3C-SiC, titanium incorporated on the carbon sublattice, charge +1, 1 unpaired electron, Ti relaxed off the site, like an interstitial beside a vacancy, no free-carrier scattering, 1e20 defects/cm³; HSE06 (partly with r2SCAN force constants) + T-matrix and Boltzmann transport (remark: the same calculation in r2SCAN missed its lab check on dopants that give free carriers; the defect's scattering is probably a little low; leaves out scattering by the defect's spin or reorientation; from a small supercell, whose images affect the defect strongly); mean phonon-defect scattering rate τ⁻¹ at 2 THz from the force-constant perturbation V$_{K}$ alone 0.42 ns⁻¹; mean phonon-defect scattering rate τ⁻¹ at 3 THz from the force-constant perturbation V$_{K}$ alone 2.6 ns⁻¹; mean phonon-defect scattering rate τ⁻¹ at 4 THz from the force-constant perturbation V$_{K}$ alone 12 ns⁻¹; mean phonon-defect scattering rate τ⁻¹ at 6 THz from the force-constant perturbation V$_{K}$ alone 180 ns⁻¹; mean phonon-defect scattering rate τ⁻¹ at 8 THz from the force-constant perturbation V$_{K}$ alone 240 ns⁻¹; mean phonon-defect scattering rate τ⁻¹ at 12 THz from the force-constant perturbation V$_{K}$ alone 170 ns⁻¹
rhombohedral GaInZnO$_{4}$ (R3m), calcium incorporated on the zinc sublattice, ordered model, neutral, 1e20 defects/cm³; HSE06 (partly with r2SCAN force constants) + T-matrix and Boltzmann transport (remark: the same calculation in r2SCAN missed its lab check; the real, disordered material conducts heat much less well); mean phonon-defect scattering rate τ⁻¹ at 0.5 THz from the force-constant perturbation V$_{K}$ alone 0.028 ns⁻¹; mean phonon-defect scattering rate τ⁻¹ at 1 THz from the force-constant perturbation V$_{K}$ alone 0.45 ns⁻¹; mean phonon-defect scattering rate τ⁻¹ at 1.5 THz from the force-constant perturbation V$_{K}$ alone 4.0 ns⁻¹
beta-Ga$_{2}$O$_{3}$ (C2/m), aluminum in an interstitial position, charge +3, no free-carrier scattering, 1e20 defects/cm³; r2SCAN + T-matrix and Boltzmann transport (remark: this method missed its lab check on dopants that give free carriers; the defect's scattering is probably a little low); mean phonon-defect scattering rate τ⁻¹ at 1.5 THz from the force-constant perturbation V$_{K}$ alone 13 ns⁻¹; mean phonon-defect scattering rate τ⁻¹ at 2 THz from the force-constant perturbation V$_{K}$ alone 81 ns⁻¹; mean phonon-defect scattering rate τ⁻¹ at 3 THz from the force-constant perturbation V$_{K}$ alone 230 ns⁻¹; mean phonon-defect scattering rate τ⁻¹ at 4 THz from the force-constant perturbation V$_{K}$ alone 170 ns⁻¹; mean phonon-defect scattering rate τ⁻¹ at 6 THz from the force-constant perturbation V$_{K}$ alone 180 ns⁻¹